DFT results

At the r2SCAN level, Hf$_2$In$_4$Ga (P4/mbm) shows a Drude plasma energy ħΩ_p of 3.39 eV, a Fermi velocity v$_F$ (rms) of 5.08 ×10⁵ m/s, a ρ·λ of 22.9 ×10⁻¹⁶ Ω m², an ω$_p$,min of 2.24 eV, a max. plasma freq. of 4.95 eV and a ρ × λ (best axis) of 10.9 ×10⁻¹⁶ Ω m².
According to r2SCAN, Sc$_6$IrZn$_3$ (P2$_1$/m) has a DOS at E$_F$ of 0.60 per eV per atom.
At the r2SCAN level, Co$_4$NiIr$_4$ (I4/mmm) shows a smallest cobalt–cobalt separation d$_{min}$ of 2.52 Å and a Ni–Ir nearest-neighbor distance of 2.58 Å.
According to r2SCAN, Ba$_2$PdTeO$_6$ (C2/m) has an absolute value of the spin moment μ$_S$ at the Pd site (SOC included) of 1.21 μ_B.
According to r2SCAN, Au$_3$Zn$_5$ (Cmmm) has an unscreened Drude plasma energy of 8.72 eV, a lowest principal unscreened plasma frequency of 8.25 eV, a position of the lowest plasmon resonance of 10.84 eV, a Q$_{LSP}$ (−ε′/ε″) at 633 nm of 1.4, a solar-weighted absorptance of an optically thick sample of 17 % and a visible light transmittance of a 10 nm film of 22 %.
At the HSE06 level, FeRhTeO$_6$ (P4$_2$nm) shows a largest absolute integrated magnetization in any Fe atomic sphere of 4.04 μ_B.
According to r2SCAN+rVV10, Cs$_2$TlInBr$_6$ (P2$_1$/c) has an E$_f$ of -1.45 eV per atom.
According to r2SCAN, Mg$_2$Pt$_3$Al$_9$ (Cmcm) has an occupation n_5d per Pt atom of 9.0, a barycentre of the filled part of the Pt 5d band referenced to the Fermi energy of -4.95 eV, an occupation n_3p per Al atom of 2.4 and a barycentre of the filled part of the Al 3p band referenced to the Fermi energy of -4.31 eV.
According to r2SCAN, Ni$_{14}$AlSb (P4/mmm) has a ρλ along the worst axis of 12.3 ×10⁻¹⁶ Ω m² and a spin polarization of the current of 36 %.
At the r2SCAN+rVV10 level, Ca3BiTe (Cmce) shows a second-order elastic constant C$_{44}$ of 27.2 GPa, a second-order elastic constant C$_{55}$ of 28.0 GPa and a second-order elastic constant C$_{66}$ of 23.9 GPa.
According to r2SCAN, HgPdP$_2$O$_7$ (C2/c) has a calculated direct-gap volume deformation potential a$_V$ of -1.11 eV and a K of 30.9 GPa.
At the r2SCAN level, PaTaMn$_2$H$_6$ (R$\bar{3}$m) shows an atomic volume of 8.4 Å³ per atom.